Simulation summary

AgTeF6 (space group Fm-3m), neutral fluorine self-interstitial (F(i)), supercell of 32 atoms
functional: DFT-r2SCAN
largest displacement of a host atom: 0.153 Å

Zn2In3 (space group P6_3/mmc), neutral antisite indium on the zinc sublattice (In(Zn)), supercell of 30 atoms
functional: DFT-r2SCAN
average outward breathing displacement of the defect's nearest neighbours: 0.145 Å
largest displacement of a host atom: 0.167 Å

LaCoNi (space group P-6m2), zinc-on-cobalt substitution (Zn(Co)), 1 in every 8 substituted
functional: DFT-r2SCAN
unit cell dimension a: 4.039 Å
lattice parameter c: 4.197 Å
mean distance between the dopant and its 3 nearest neighbours: 2.408 Å
change in cell volume per atom: 5.742 %

MgAgBi (110) (space group F-43m), 21.1 Å thick film
functional: DFT-HSE06
density of electronic states g(E) within roughly 0.2 eV on either side of the Fermi level: 0.134 states/eV per atom

Sr2GeO4 (space group I4/mmm), neutral vacant strontium site (Va(Sr)), 35-atom supercell, referenced to the pure elements
functional: DFT-HSE06
remark: doubtful: it includes the strain energy of another functional's geometry
energy of formation: 10.0 eV

SiO2 (space group P6_322), magnesium-on-silicon substitution (Mg(Si)), x_Mg = 8.33%
functional: r²SCAN+D3(BJ)
calculated widest band gap in the vicinity of the Fermi level: 5.584 eV
calculated highest occupied to lowest unoccupied eigenvalue gap: 0.321 eV
experiment: undoped SiO2 (amorphous): band gap = 9.1 eV

Ni2AuSn4 (space group R-3m), (10-11) surface, 7.2 Å film
functional: PET-OMat-S (machine-learned potential)
E_surf: 0.7 J m⁻²

Pd7CuAs2 (100) (space group I4/mmm), 5.9 Å thick film
functional: DFT-r2SCAN
work function Φ: 4.7 eV